Calculated properties

formula & space group & functional & formation energy [eV/atom] \\
\hline
Al1 As2 Ga6 P5 & R3m & r²SCAN & -0.52 \\